{"formula": "hydrogenated amorphous SiCN with 21 atomic percent hydrogen (simulated as Si46N32C26H28)", "case": "one H2O molecule, at one cell's lowest site, centred 2.05 Å from the nearest atom of the undisturbed glass, closest contact H to H 2.00 Å", "xc": "PBE0-D3(BJ) on r2SCAN+rVV10 geometries", "remark": "not checked against measurements; the glass is a bond-switching model; for the intact gas, which may also react with the glass", "incorporation energy E_inc (free-gas reference, negative means bound) [eV]": -0.66}
{"formula": "TiO2 glass", "case": "one Ar atom, at one cell's lowest site, centred 2.5 Å from the nearest atom of the undisturbed glass, closest contact Ar to O 2.78 Å", "xc": "rev-vdW-DF2 on r2SCAN+rVV10 geometries", "remark": "not checked against measurements; a learned potential made the glass", "incorporation energy E_inc (free-gas reference, negative means bound) [eV]": 0.52}
{"formula": "CuAl2", "sg": "I4/mcm", "case": "Na_Cu center, rich limits set by the pure elements or spontaneous vacancies, ignoring other compounds", "xc": "DFT-r2SCAN", "remark": "not checked against measurements", "dissolution energy of Na from bulk Na (Cu-rich) [eV]": 3.17, "dissolution energy of Na from bulk Na (Al-rich) [eV]": 2.69}
{"formula": "hydrogenated amorphous carbon (a-C:H, 36 at.% H, C96H54 cell)", "case": "one H2O molecule, at one cell's lowest site, centred 2.55 Å from the nearest atom of the undisturbed glass, closest contact H to H 2.18 Å", "xc": "r2SCAN on r2SCAN+rVV10 geometries", "remark": "not checked against measurements; the glass is a bond-switching model; for the intact gas, which may also react with the glass", "incorporation energy E_inc (free-gas reference, negative means bound) [eV]": -0.38}
{"formula": "additional copper atom in an amorphous SiOCN matrix containing 11% hydrogen", "case": "charge 0, mean over cells' lowest sites", "xc": "DD-PBE0 on r2SCAN geometries", "remark": "not checked against measurements; the glass is a bond-switching model", "solution energy relative to a free copper atom [eV]": -1.00}
{"formula": "Si22C22O33H66 model of organosilicate glass (SiCOH) with a methyl-to-silicon ratio of 1", "case": "one HF molecule, at one cell's lowest site, centred 2 Å from the nearest atom of the undisturbed glass, closest contact H to O 1.60 Å", "xc": "PBE0-D3(BJ) on r2SCAN+rVV10 geometries", "remark": "not checked against measurements; the glass is a bond-switching model", "incorporation energy E_inc (free-gas reference, negative means bound) [eV]": -0.47}
{"formula": "excess Cu atom in non-crystalline Al3O3N", "case": "charge +1, Fermi level at mid-gap, mean over cells' lowest sites", "xc": "r2SCAN+rVV10 on r2SCAN geometries", "remark": "not checked against measurements; a learned potential made the glass; the glass settled further in some cells", "E_sol (ref. bulk Cu) [eV]": 1.13, "solution energy relative to a free copper atom [eV]": -3.00}
{"formula": "SiO2 glass", "case": "one Xe atom, at one cell's lowest site, centred 3.63 Å from the nearest atom of the undisturbed glass, closest contact Xe to O 3.64 Å", "xc": "rev-vdW-DF2 on r2SCAN+rVV10 geometries", "remark": "not checked against measurements; a learned potential made the glass", "incorporation energy E_inc (free-gas reference, negative means bound) [eV]": -0.38}
{"formula": "amorphous porous organosilicate (SiCOH) with a 2:3 molar ratio of methyl groups to silicon (Si27C18O45H54 structural model)", "case": "one triplet O2 molecule, at one cell's lowest site, centred 3.1 Å from the nearest atom of the undisturbed glass, closest contact O to H 2.83 Å", "xc": "PBE0-D3(BJ) on r2SCAN+rVV10 geometries", "remark": "not checked against measurements; the glass is a bond-switching model; the search can miss sites where the gas takes an electron or reacts", "incorporation energy E_inc (free-gas reference, negative means bound) [eV]": -0.18}
{"formula": "excess Ga atom in non-crystalline SiO2", "case": "charge 0, mean over cells' lowest sites", "xc": "DFT-r2SCAN", "remark": "not checked against measurements; a learned potential made the glass", "E_sol (ref. bulk Ga) [eV]": 2.50, "solution energy relative to a free gallium atom [eV]": -0.34}
{"formula": "a-SiO2 of ordinary density, built by bond switching, containing one interstitial Cu atom", "case": "charge 0, mean over cells' lowest sites", "xc": "r2SCAN+rVV10 on r2SCAN geometries", "remark": "not checked against measurements; the glass is a bond-switching model", "E_sol (ref. bulk Cu) [eV]": 3.54, "solution energy relative to a free copper atom [eV]": -0.59}
{"formula": "TaB2", "sg": "P6/mmm", "case": "Cu on B's site", "xc": "optB86b-vdW on r2SCAN geometries", "remark": "not checked against measurements", "solution energy of Cu relative to bulk Cu and bulk B [eV]": 1.11}